When oxygen-site fluorine paired with zinc-site copper in zinc oxide (spin-1/2 center with charge +1, near-Cs symmetry) is calculated with r2SCAN on HSE06 geometries, the N↑ − N↓ summed over all Cu atoms is 0.65 electrons, the N↑ − N↓ summed over all F atoms is 0.00 electrons, the N↑ − N↓ summed over all O atoms is 0.33 electrons and the N↑ − N↓ summed over all Zn atoms is 0.03 electrons.